First-principles data

With r2SCAN+D3(BJ), we obtain for ordered MoSe1.6Te0.4 [Cm, no. 8] a calculated band gap of 0.96 eV. Calculations on Ag replacing Fe in K2FeGeTe4 [I-42m, no. 121] (sublattice concentration 1/4) with DFT (LDA) yield a calculated gap between filled and empty levels of 0.000 eV. With DFT-PBEsol, we obtain for Sr2SiO4(100) surface [P21/m, no. 11] (10.4 Å thick film) an electron affinity of 2.10 eV. Calculations on ZrNbGa(100) surface [P4/nmm, no. 129] (7.6 Å thick film) with SevenNet-l3i5 (machine-learned potential) yield a surface energy of 1.68 J/m2. With DFT (r2SCAN), we obtain for V substituting for Cd in CdO [Fm-3m] (1 in 16) (remark: doubtful: the run may have ended in a false, metastable or unconverged electronic or spin state) a substitution energy of -1.89 eV. Calculations on a (10-10)-oriented film of Rb2NaRhBr6 (ca. 13 Å thick, in the ordered crystal's own setting, outermost Rb sites occupied by Cs) with MGGAC yield an electron affinity of 3.33 eV. Calculations on Sn2Se3Te [Pmn21] with BEEF-vdW yield a formation energy of -0.26 eV/atom. Calculations on a (100)-oriented film of CaMgPt2Al (≈10 Å thick, Al → In substitution at the outermost Al sites) with hybrid DFT (HSE06) yield a work function of 3.76 eV. With PET-OMat-S (machine-learned potential), we obtain for the (110) surface of TiRuFeGe [F-43m] (10.4 Å film) a surface energy of 2.17 J/m2. Calculations on In2Ga2Al2P3Sb2As [P1, no. 1] with hybrid DFT (HSE06) yield a calculated band gap of 0.52 eV. With hybrid DFT (HSE06), we obtain for Co substituting for Ni in Ti4NiCu [P4/mmm] (1 in 4) (remark: doubtful: it includes the strain energy of another functional's geometry) a substitution energy of 0.47 eV. With hybrid DFT (HSE06), we obtain for ordered LiMg0.5Zn0.5N(11-20) surface [R3m, no. 160] (5.2 Å thick film) a surface energy of 1.37 J/m2.